Calculated properties

Calculations on interstitial Cu adjacent to Lu replacing Hf in m-HfO<sub>2</sub> (charge -1, spin 1/2, about C1 symmetry, nucleus: Hf with 7 O at 2.03 to 2.28 Å, 4.31 Å from the atom with the most spin) with HSE06 (remark: hardly checked against measurements for such a metal; this charge is never the stable one; the orbital term is left out, and may be large; the isotropic part lacks core polarization) yield a ¹⁷⁷Hf Fermi contact hyperfine interaction of 41.2 MHz and an axial part (A∥ − A<sub>iso</sub>)/2 of the ¹⁷⁷Hf hyperfine tensor of 1.17 MHz.